Simulation summary

Compound	Symmetry	Theory	Remark	Mixing energy relative to Ga2TeSe and Ga2TeS in the P-6m2 structure [meV per atom]
Ga8Te4SeS3	P3m1	r2SCAN+D3(BJ)	doubtful: it includes the strain energy of another functional's geometry	1.326
Ga4Te2SeS	P3m1	PBEsol+D3(BJ)	doubtful: it includes the strain energy of another functional's geometry	1.287